Simulation summary

DFT (PBE) predicts that Ni2Cu13Sb12 (C2) has an E_form of 0.02 eV/atom.
DFT-LDA predicts that ordered Hf0.5Zr0.5Si0.5Ge0.5O4 (I-4m2) has an E_form of -3.29 eV/atom.
DFT (PBE) predicts that Zr2Nb4C3 (zirconium niobium carbide) (P-3m1) has a mass density of 7.218 g/cm3, a mean nearest-neighbour distance of 2.220 Å, a unit cell dimension a of 3.185 Å, a unit cell dimension c of 15.45 Å and a mean distance d_avg of the 3 nearest atoms from the Zr site of 2.295 Å.
vdW-DF predicts that FePtNi2 intermetallic (Pmm2) has a density of states within about 0.4 eV of the Fermi energy of 0.967 states/eV per atom, a spin polarisation near the Fermi level of -57.28 % and a maximum local spin moment of 3.186 Bohr magnetons.